Calculated properties

crystal & symmetry & case & functional & remark & result \\
\hline
a single O adatom on W(100) & - & - & transition-state theory on PBEsol with r2SCAN+rVV10's prefactor & the same calculation in r2SCAN+rVV10 missed its lab check on barriers & rate per path of hopping in the easiest direction (25 °C) 15 s⁻¹; rate per path of hopping in the easiest direction (100 °C) 3800 s⁻¹; rate per path of hopping in the easiest direction (250 °C) 2.1e+06 s⁻¹; rate per path of hopping in the easiest direction (400 °C) 7e+07 s⁻¹ \\
MgZnO2 (Pmc21) with Hf on 3.12% of the Zn sites (6.6×10²⁰ cm⁻³) & - & ordered alloy, periodic array of neutral dopants, at the undoped r2SCAN lattice, no spin-orbit coupling & LAK on r2SCAN geometries & not checked against measurements & shift of the valence band edge on doping (aligned at the host's cores) -0.016 eV; spectral weight kept by the valence band edge 89 %; share of the valence band edge on Hf 0.0 % \\
reaction Rh(C2H4)2(Cp)* → Rh(C2H4)(Cp)* + C2H4* on Rh(111) precovered with 12.7 H per nm² & - & 1.57 nm² cell & optB88-vdW//rev-vdW-DF2 & the same calculation in rev-vdW-DF2 missed its lab check on clean surfaces' barriers; any barrier to entering the layer is left out; only an estimate, as no saddle converged & energy of the transition state relative to the gas-phase reactant 0.03 eV \\
C & Fd$\bar{3}$m & V$_{C}$–Mg$_{C}$ complex, charge -3, spin 1/2, about Ci symmetry, nucleus: C with 4 C at 1.53 to 1.55 Å, 3.86 Å from the atom with the most spin, mean of 2 alike & HSE06 hybrid DFT & - & isotropic ¹³C hyperfine coupling a 6.91 MHz; axial ¹³C hyperfine coupling b (A∥ = a + 2b) 1.46 MHz; net spin on the atom (in its Voronoi cell) 0.009 electrons; net s spin on the atom (in its PAW sphere) 0.001 electrons; net p spin on the atom (in its PAW sphere) 0.006 electrons \\
amorphous ZrSiO4 & - & one Ne atom, at one cell's bottleneck, in a ring of 2 Zr, 4 Si and 6 O atoms, centred 1.61 Å from the nearest atom of the undisturbed glass, closest contact Ne to O 2.32 Å & r2SCAN on r2SCAN+rVV10 geometries & not checked against measurements; a learned potential made the glass & barrier to permeation (highest point of the easiest path through the glass, relative to the free gas) 1.35 eV; barrier to diffusion (highest point of the easiest path through the glass, relative to the lowest site) 1.40 eV \\
CNH$_2$(ads) → CNH(ads) + H(ads) on Al-terminated Ni$_2$Al$_3$(10$\bar{1}$1) & - & - & harmonic transition-state theory on RPBE//rev-vdW-DF2 & - & log10 of the forward rate constant in s⁻¹ (200 °C) -2.8; log10 of the forward rate constant in s⁻¹ (300 °C) 0.0; log10 of the forward rate constant in s⁻¹ (400 °C) 2.0; log10 of the backward rate constant in s⁻¹ (300 °C, per site at unit coverages) -0.9 \\
amorphous InGaZnO4 with 6.9 OH per nm² & - & band of the antisymmetric deformation of SiH3 bonded to O (the lower in wavenumber of 2 such; one mode per cell) at the reacting site after the step O-H* + SiH3(NiPr2) → O-SiH3* + HNiPr2, 1.2 nm² cell & DFT (PBEsol) & not checked against measurements; one small patch, and a learned potential made the glass; the product may have lower forms & infrared intensity (per cell, field normal to the surface) 0.0 km/mol \\
interstitial O near the interface of amorphous SiO2 on amorphous InGaZnO4 & - & 1.2 Å into the amorphous InGaZnO4 from interface 1, bonded to 1 In + 1 O at charge +2, bonded to 2 Ga + 1 In at charge -2 & HISS & one site in one model; shallow levels aren't counted; includes a wider rearrangement of the stack; the defect moves or rebonds away from this site & stable charge with the Fermi level at the VBM of amorphous InGaZnO4 2 e; stable charge with the Fermi level at the CBM of amorphous InGaZnO4 -2 e \\